First-principles data

[GGA-PBEsol] ordered Si0.5Ge2.5N4 [#6], under biaxial strain of +1.5% in the (001) plane: CBM effective mass = 0.28 m0
[RPBE+D3] Sr3SbCl3 [#221]: CBM effective mass = 0.42 m0